First-principles data

crystal; symmetry; functional; result
CaCo₂In₃; Cmcm; r²SCAN+SOC; "magnetic anisotropy constant 0.59 MJ/m³; magnetic anisotropy energy 0.22 meV per magnetic atom; magnetic anisotropy field 5.0 T; magnetic hardness parameter 2.88; bound on the energy product 18 kJ/m³"
C₆H₁₀MnN₈O; P-1; r²SCAN+SOC; "magnetic anisotropy constant 0.014 MJ/m³; magnetic anisotropy energy 0.022 meV per magnetic atom"
BiCl₆Mn; C2; r²SCAN+SOC; "magnetic anisotropy constant 0.0019 MJ/m³; magnetic anisotropy energy 0.0025 meV per magnetic atom"
NiRh3Pt12; P4/mmm; r²SCAN+SOC; "magnetic anisotropy constant -0.37 MJ/m³; magnetic anisotropy energy -0.14 meV per magnetic atom"
CrTa₁₄Ti; Cmmm; r²SCAN+SOC; "magnetic anisotropy constant 0.43 MJ/m³; magnetic anisotropy energy 0.76 meV per magnetic atom"
CuFe₂Rh₃; P-3m1; r²SCAN+SOC; "magnetic anisotropy constant -0.072 MJ/m³; magnetic anisotropy energy -0.018 meV per magnetic atom"
FeMn₂Si; Pmmm; r²SCAN+SOC; "magnetic anisotropy constant 0.22 MJ/m³; magnetic anisotropy energy 0.022 meV per magnetic atom"
Y4Fe4Co12B3C; P-6m2; r²SCAN+SOC; "magnetic anisotropy constant -0.18 MJ/m³; magnetic anisotropy energy -0.021 meV per magnetic atom"
TiCoPdSn; I-4m2; r²SCAN+SOC; "magnetic anisotropy constant 0.24 MJ/m³; magnetic anisotropy energy 0.092 meV per magnetic atom; magnetic anisotropy field 2.6 T; magnetic hardness parameter 2.40; bound on the energy product 10 kJ/m³"
MnRu₄V₅; P4/mmm; r²SCAN+SOC; magnetic anisotropy constant -0.11 MJ/m³
CoLaP; I4₁md; r²SCAN+SOC; "magnetic anisotropy constant 0.014 MJ/m³; magnetic anisotropy energy 0.0053 meV per magnetic atom"
MnPd2Zn; I4/mmm; r²SCAN+SOC; "magnetic anisotropy constant -0.32 MJ/m³; magnetic anisotropy energy -0.12 meV per magnetic atom"
AgPd₂Pt₃; P-3m1; r²SCAN+SOC; "magnetic anisotropy constant -2.51 MJ/m³; magnetic anisotropy energy -0.48 meV per magnetic atom"
Ca2LaCo4Ga2; C2/m; r²SCAN+SOC; "magnetic anisotropy constant 0.30 MJ/m³; magnetic anisotropy energy 0.081 meV per magnetic atom; magnetic anisotropy field 2.3 T; magnetic hardness parameter 1.91; bound on the energy product 20 kJ/m³"
TaFeRhZn; F-43m; r²SCAN+SOC; "magnetic anisotropy constant -0.87 MJ/m³; magnetic anisotropy energy -0.30 meV per magnetic atom"
Fe2Co2Al7; C2/m; r²SCAN+SOC; "magnetic anisotropy constant 0.20 MJ/m³; magnetic anisotropy energy 0.046 meV per magnetic atom; magnetic anisotropy field 1.2 T; magnetic hardness parameter 1.23; bound on the energy product 34 kJ/m³"